Simulation summary

With HSE06, we obtain for CaAuAs (I41md) a calculated energy gap of 0.00 eV.
With HSEsol, we obtain for RaBaCd4As4 (P4/mmm, No. 123) a heat of formation of -0.69 eV atom⁻¹.
Calculations on MoRe2S4 (P-1) with r2SCAN yield a volumetric mass density of 7.30 g/cc and an E_coh of 5.40 eV atom⁻¹.
With PBE, we obtain for PrFe4Si2 (Cmmm) (remark: 4f moments left out) a site magnetic moment (max.) of 1.66 μB, a net magnetization of 0.00 T, a magnitude of the spin polarization at the Fermi level of 0.0 % and a FM stabilisation energy against the most favourable competing order of -14 meV per magnetic atom.
With r2SCAN, we obtain for Eu2RhIr (Fm-3m) a site magnetic moment (max.) of 6.59 μB, a net magnetization of 1.79 T, a magnitude of the spin polarization at the Fermi level of 64 % and a FM stabilisation energy against the most favourable competing order of 27 meV per magnetic atom.
Calculations on TaRe6B3 (P63mc) with r2SCAN yield an incompressibility of 362 GPa.
With r²SCANh, we obtain for ZnBe4O5 (I-4, No. 82) a calculated energy gap of 6.71 eV.
Calculations on KNb2O4 (Pmm2, No. 25) with r2SCAN yield a volumetric mass density of 4.71 g/cc, a formation energy with respect to competing phases of 34 meV atom⁻¹, an E_coh of 6.17 eV atom⁻¹ and a density of states at the Fermi level of 0.30 per eV per atom.
With r2SCAN, we obtain for KCrH3 (P63/mmc, No. 194) a heat of formation of -0.15 eV atom⁻¹.
With HSE06, we obtain for Ta3C3SeCl (R-3m, No. 166) a calculated energy gap of 0.00 eV.
Calculations on LaAc3Fe4O12 (Im-3m, No. 229) with r²SCAN+U yield a heat of formation of -2.82 eV atom⁻¹.
With PET-OMat, we obtain for LiOsMoO6 (P42nm, No. 102) (temperature: 1600) a mean αL (300–1600 K) from uMLIP molecular dynamics of 17.3 10⁻⁶/K and a thermal expansion anisotropy (max − min over the cell axes) from 300 K to 1600 K in MD with a universal interatomic potential of 0.6 10⁻⁶/K.
Calculations on rubidium metazirconate (C2/m, No. 12) with r²SCAN+rVV10 yield an atomic volume of 16.8 A^3/atom.
With r2SCAN, we obtain for Ru2P2O7 (P-31m, No. 162) a net magnetic moment μ of 0.00 μB per atom.
With r2SCAN, we obtain for LaRu2C2 (I4/mmm) a volumetric mass density of 8.26 g/cc, an E_coh of 6.42 eV atom⁻¹ and a density of states at the Fermi level of 0.42 per eV per atom.
With PBE, we obtain for EuCoGe3 (I4mm) a net magnetic moment μ of 0.00 μB per atom.